Computed values

Formula, Space group, Case, Theory, Remark, Surface energy σ [J/m^2]
tetragonal TaNbCrFe(110) surface, P4mm, 6.5 Å film, PET-OMat-S (machine-learned potential), -, 2.52
Zn5S4Se, I-4m2, "(100) surface, 7.7 Å film", Stillinger-Weber (force field), -, 1.13
tetragonal TiNiAl2(110) surface, P4/mmm, 4.0 Å film, PBEsol, -, 1.86
hexagonal VGaO3(10-10) surface, P63/mmc, 10.9 Å film, HSE06, doubtful: it includes the strain energy of another functional's geometry, 1.24
tetragonal BaMg2AuSi(100) surface, I4mm, 4.5 Å film, r²SCAN, -, 0.85
IrNi5Zn6, Cmmm, "(010) surface, 12.2 Å film", PET-OMat-S (machine-learned potential), -, 1.53
CrB-type TiB(100) surface, -, 9.8 Å film, HSE06, doubtful: it includes the strain energy of another functional's geometry, 3.50
tetragonal VAu3(100) surface, P4/nmm, 9.3 Å film, PET-OMAD-S (machine-learned potential), -, 1.55
tetragonal Pt4Cu3(100) surface, I4/mmm, 5.4 Å film, MEAM (force field), -, 1.49
tetragonal InGaAl2P4(100) surface, I-42m, 8.4 Å film, r2SCAN+rVV10, -, 1.39
monoclinic CuInSTe(010) surface, Cc, 8.2 Å film, HSE06, -, 0.34
tetragonal Hf2Ti2BiSb(100) surface, I4mm, 5.9 Å film, PBEsol, "doubtful: the cells may differ in a second way, such as a distortion that only some of them made, so their differences needn't come from the stated change", 1.70
La3AuAg3, Imm2, "(100) surface, 9.3 Å film", HSE03, doubtful: it includes the strain energy of another functional's geometry, 0.82
trigonal La3Bi2S(11-20) surface, P-3m1, 8.9 Å film, MACE-MPA-0 (machine-learned potential), -, 0.74
CmCl3, P63/m, "(0001) surface, 10.3 Å film", HSE06, doubtful: it includes the strain energy of another functional's geometry, 0.32
Rb2ZrCl4Br2, C2/m, "(010) surface, 7.2 Å film", r2SCAN+SOC, -, 0.09
NiAl5, P-3m1, "(10-10) surface, 7.3 Å film", LDA, doubtful: it includes the strain energy of another functional's geometry, 1.20
tetragonal Cs2MoOBr5(100) surface, I4mm, 15.0 Å film, HSE06, -, 0.07
LaPdCd, P-62m, "(10-10) surface, 19.8 Å film", PET-OMat-S (machine-learned potential), -, 0.92
orthorhombic V3W3Cr2(010) surface, Immm, 10.7 Å film, PBEsol, -, 3.30
rhombohedral Sc2GeSe(10-10) surface, R-3m, 4.4 Å film, LDA, doubtful: it includes the strain energy of another functional's geometry, 1.27
NbIr2, I41/amd, "(001) surface, 12.0 Å film", LDA (VWN), doubtful: it includes the strain energy of another functional's geometry, 3.33
orthorhombic Hf2TiN(010) surface, Immm, 8.1 Å film, r²SCAN, -, 2.01
tetragonal Nb3Au(110) surface, P4/mmm, 7.1 Å film, PBEsol, -, 2.15
hexagonal Sc2Ni3Zn(10-10) surface, P63/mmc, 4.3 Å film, PET-OMat-S (machine-learned potential), -, 1.55
cubic Mg2Si(111) surface, Fm-3m, 3.7 Å film, PBEsol, -, 0.72
monoclinic MgCdSeTe(010) surface, Cc, 17.6 Å film, PET-MAD-S 1.6 (machine-learned potential), -, 0.37
cubic PtGaGe(110) surface, F-43m, 4.2 Å film, HSE06, doubtful: it includes the strain energy of another functional's geometry, 1.03
tetragonal Y3PSb2(100) surface, I4/mmm, 4.2 Å film, r²SCAN, -, 0.98
Fe3Sn, P63/mmc, "(10-10) surface, 4.6 Å film", PBEsol, -, 1.37
Mg2Co3Ga, P63/mmc, "(10-10) surface, 12.6 Å film", PBEsol, -, 1.84
hexagonal Mo3Ru2Ni(11-20) surface, P-6m2, 6.8 Å film, HSE06, doubtful: it includes the strain energy of another functional's geometry, 2.72